Simulation summary

CuIn2PS2 (I-4m2); DFT-r2SCAN; theoretical density 4.73 g/cm³; E_compound − E_competing phases 16 meV per atom; cohesive energy (E_coh) 3.53 eV atom⁻¹
MnFeCoGe (F-43m); DFT-r2SCAN; theoretical density 8.82 g/cm³; E_compound − E_competing phases 129 meV per atom; cohesive energy (E_coh) 4.20 eV atom⁻¹; density of states at the Fermi energy 0.48 per eV per atom
CsBaBi (Pnma, orthorhombic); r2SCAN+rVV10; theoretical density 5.37 g/cm³; E_compound − E_competing phases -41 meV per atom; cohesive energy (E_coh) 2.77 eV atom⁻¹
LuNiC2 (Cm, monoclinic); DFT-r2SCAN; theoretical density 9.38 g/cm³; E_compound − E_competing phases -44 meV per atom; cohesive energy (E_coh) 6.47 eV atom⁻¹; density of states at the Fermi energy 0.12 per eV per atom
FeTa2S6 (P-31m, trigonal); r2SCAN+U; theoretical density 5.65 g/cm³
Sr2RuH6 (Fm-3m, cubic); DFT-r2SCAN; theoretical density 4.29 g/cm³; E_compound − E_competing phases -260 meV per atom; cohesive energy (E_coh) 3.36 eV atom⁻¹; vs observed: density 4.25 g/cm³ (fluorite-type metal lattice)
LiHg2GaS4 (I-42m, tetragonal); r2SCAN+rVV10; theoretical density 5.58 g/cm³; E_compound − E_competing phases 26 meV per atom; cohesive energy (E_coh) 3.00 eV atom⁻¹
SrZn2P2 (P-3m1, trigonal); LAK; theoretical density 4.40 g/cm³; E_compound − E_competing phases -104 meV per atom
Na7O2Cl3 (I4/mmm, tetragonal); DFT-r2SCAN; theoretical density 2.19 g/cm³; E_compound − E_competing phases 13 meV per atom; cohesive energy (E_coh) 3.14 eV atom⁻¹
Th3AuC (Cmcm, orthorhombic); DFT-r2SCAN; theoretical density 12.16 g/cm³; E_compound − E_competing phases -18 meV per atom; cohesive energy (E_coh) 6.28 eV atom⁻¹; density of states at the Fermi energy 0.74 per eV per atom
Bi16O25 (I-42m, tetragonal); r2SCAN+rVV10; theoretical density 9.35 g/cm³; E_compound − E_competing phases 47 meV per atom; cohesive energy (E_coh) 4.01 eV atom⁻¹
Y2CoSe (Cmcm); DFT-r2SCAN; theoretical density 5.75 g/cm³; E_compound − E_competing phases 27 meV per atom; cohesive energy (E_coh) 4.94 eV atom⁻¹; density of states at the Fermi energy 0.40 per eV per atom
rocksalt LaS (Fm-3m, cubic); DFT-r2SCAN; theoretical density 5.57 g/cm³; E_compound − E_competing phases -132 meV per atom; cohesive energy (E_coh) 5.87 eV atom⁻¹; density of states at the Fermi energy 0.59 per eV per atom; vs observed: density 5.61 g/cm³ (cubic, 298 K), cohesive energy 281.16 kcal/mol
Sc5Si2Te2 (Cmce, orthorhombic); DFT-r2SCAN; theoretical density 4.61 g/cm³; E_compound − E_competing phases 1 meV per atom; cohesive energy (E_coh) 4.84 eV atom⁻¹; density of states at the Fermi energy 0.61 per eV per atom
TmMn6Ga2Sn4 (P6/mmm, hexagonal); DFT-r2SCAN; theoretical density 7.90 g/cm³; E_compound − E_competing phases 7 meV per atom; density of states at the Fermi energy 0.60 per eV per atom
tetradymite-type Sb2Te2Se (R-3m, rhombohedral); r2SCAN+rVV10; theoretical density 6.18 g/cm³; E_compound − E_competing phases -12 meV per atom; cohesive energy (E_coh) 2.86 eV atom⁻¹
MnP4O12 (Pbcn, orthorhombic); r2SCAN+U; theoretical density 2.72 g/cm³; E_compound − E_competing phases 32 meV per atom
HfMnFe4 (F-43m, cubic); DFT-r2SCAN; theoretical density 9.45 g/cm³; E_compound − E_competing phases 9 meV per atom; cohesive energy (E_coh) 4.84 eV atom⁻¹; density of states at the Fermi energy 0.61 per eV per atom
Ti4Co4Ge7 (I4/mmm, tetragonal); DFT-r2SCAN; theoretical density 7.55 g/cm³; E_compound − E_competing phases 16 meV per atom; cohesive energy (E_coh) 4.76 eV atom⁻¹; density of states at the Fermi energy 0.56 per eV per atom
Ti4O5 (I4/m); r2SCAN+U; theoretical density 4.74 g/cm³; E_compound − E_competing phases 10 meV per atom
quadruple perovskite LaMn3Cr4O12; r2SCAN+U; theoretical density 5.75 g/cm³; E_compound − E_competing phases -13 meV per atom
Ga2SbAs (I-42d); r2SCAN+rVV10; theoretical density 5.51 g/cm³; E_compound − E_competing phases 17 meV per atom; cohesive energy (E_coh) 3.29 eV atom⁻¹
LuWO4 (P-1, triclinic); r2SCAN+U; theoretical density 9.46 g/cm³; E_compound − E_competing phases 103 meV per atom
Sr(SH)I (P21/m); r2SCAN+rVV10; theoretical density 3.73 g/cm³; E_compound − E_competing phases 13 meV per atom; cohesive energy (E_coh) 3.61 eV atom⁻¹
Y(CO3)2 (I-42d, tetragonal); DFT-r2SCAN; theoretical density 3.34 g/cm³; E_compound − E_competing phases 128 meV per atom; cohesive energy (E_coh) 6.04 eV atom⁻¹; density of states at the Fermi energy 0.67 per eV per atom
MgCd2Te3 (Cc, monoclinic); r2SCAN+rVV10; theoretical density 5.12 g/cm³; E_compound − E_competing phases 2 meV per atom; cohesive energy (E_coh) 2.68 eV atom⁻¹
ordered ScTe0.5S0.5 (R3m, rhombohedral); DFT-r2SCAN; theoretical density 4.91 g/cm³; E_compound − E_competing phases 41 meV per atom; cohesive energy (E_coh) 5.04 eV atom⁻¹; density of states at the Fermi energy 0.12 per eV per atom
GdUSe4 (Imm2); DFT-r2SCAN; theoretical density 7.84 g/cm³; E_compound − E_competing phases 15 meV per atom; cohesive energy (E_coh) 4.95 eV atom⁻¹; density of states at the Fermi energy 0.42 per eV per atom
alpha-quartz SiO2 (P3_221, trigonal); r2SCAN+rVV10; theoretical density 2.71 g/cm³; E_compound − E_competing phases -378 meV per atom; cohesive energy (E_coh) 6.56 eV atom⁻¹; vs observed: density 2.65 g/cm³ (β-quartz (low-temperature, trigonal), 298 K), cohesive energy 1857 kJ/mol (α-quartz, 298 K, atomisation enthalpy at 25 °C)
K2AgF4 (P2_1/c, monoclinic); DFT-r2SCAN; theoretical density 3.60 g/cm³; E_compound − E_competing phases -10 meV per atom; cohesive energy (E_coh) 3.45 eV atom⁻¹
cuprite Cu2O; DFT-r2SCAN; theoretical density 6.21 g/cm³; E_compound − E_competing phases 27 meV per atom; cohesive energy (E_coh) 4.03 eV atom⁻¹; vs observed: density 6 g/cm³ (cubic), cohesive energy 3.8 eV per atom (heat of atomization of crystalline solid)
ScAsTe (Pnma, orthorhombic); r2SCAN+D4; theoretical density 6.17 g/cm³; E_compound − E_competing phases 30 meV per atom